Task: estimate the r2SCAN meta-GGA result for Ni3ZnN(100) surface in Pm-3m (remark: on the NiZn side of (100), C next to Ni, O to Ni and Zn).
Answer: energy barrier for CO2 dissociation from the molecularly adsorbed state (r²SCAN) 0.37 eV and r²SCAN co-adsorption energy of adjacent CO2 fragments -0.79 eV

Task: estimate the an optimally tuned hybrid with spin-orbit coupling result for In15IrSi8O40 in P2.
Answer: theoretical VBM–CBM gap 3.0 eV

Q: What does r2SCAN+rVV10 give for the (230) surface of LiZnBeAlSe4 in Pc (remark: perhaps lowered by a distortion)?
A: The surface energy σ is 0.6 J m-2.

Q: What does r2SCAN-L give for TiRh3Al2 in P4/nmm?
A: The net spin moment is 0.0 μB per atom.

Q: What does r2SCAN meta-GGA give for HfC3 in P-3?
A: The volume per atom is 10 Å3/atom.

Task: estimate the r2SCAN meta-GGA result for Co5Pt4 in P4/mmm.
Answer: bulk modulus 224 GPa

Q: What does r2SCAN+rVV10 give for NaNdS2 in R-3m?
A: The mass per unit volume is 3.99 g/cm^3 and the energy above the convex hull of competing phases is -71 meV per atom.

Q: What does DFT (PBEsol) give for Ce2Ta2C3 in C2/m?
A: The bulk modulus is 186 GPa.